Computed values

compound	space group	theory	calculated bandgap [eV]	expt.
inverse spinel Mg2SnO4	Imma	DFT-HSE06	4.53	-
BrCl	#63	HSE06+D3	3.08	-
H5Na5O4	#8	DFT-r2SCAN	4.02	-
chalcopyrite CuGaSe2	I-42d	DFT-HSE06	1.34	band gap = 1.68 eV (bulk)